Computed values

| Formula | Space group | Case | Functional | Bulk elastic modulus [GPa] |
|---|---|---|---|---|
| Na3BS3 | C2/c | - | DFT (PBE) | 18 |
| IrBe2 | Pnma | - | DFT (PBE) | 207 |
| trichromium silicide | Pm-3n, No. 223 | spin-unpolarized | DFT (r2SCAN) | 269 |
| Li7PH4 | I4/mmm, No. 139 | - | DFT (r2SCAN) | 33 |
| AgHgI3 | Cc, No. 9 | spin-unpolarized | r2SCAN+rVV10 | 13 |
| BaFe2Se4 | I4/m | - | DFT (r2SCAN) | 27 |
| Co2MnS6 | Pnnm | - | DFT (PBE) | 135 |
| Re2RuAl2 | I4/mmm, No. 139 | - | DFT (r2SCAN) | 247 |
| GdAgGe | P-62m, No. 189 | - | DFT (r2SCAN) | 88 |
| Cu3Te4Cl3 | C2221 | - | r2SCAN+rVV10 | 13 |
| TiTaB3 | Cmcm | - | DFT (PBE) | 269 |
| LaBeAl3 | I4mm, No. 107 | - | DFT (r2SCAN) | 79 |
| GdCu4In | F-43m, No. 216 | - | DFT (PBE) | 100 |
| Ti3Re3GeSi2 | P-62m, No. 189 | - | DFT (r2SCAN) | 230 |
| MgBeO2 | Pna21, No. 33 | - | DFT (r2SCAN) | 167 |
| KSrRh4As4 | P4/mmm, No. 123 | - | DFT (r2SCAN) | 62 |
| LiMgPtSb | F-43m, No. 216 | - | DFT (r2SCAN) | 94 |
| CrBe3 | P63/mmc, No. 194 | - | DFT (r2SCAN) | 125 |
| wurtzite-stannite Ag2HgSnS4 | - | - | r2SCAN+rVV10 | 59 |
| NiCoAl2O6 | R3, No. 146 | - | r2SCAN+U | 228 |
| AuIn3Bi | P4/nmm, No. 129 | - | DFT (r2SCAN) | 37 |
| Ta4PbAs3 | Pmm2, No. 25 | - | DFT (r2SCAN) | 162 |
| NaCu2SiO4 | I-42m, No. 121 | - | DFT (r2SCAN) | 113 |
| Ni2AuSn2Sb2 | R-3m | - | DFT (r2SCAN) | 98 |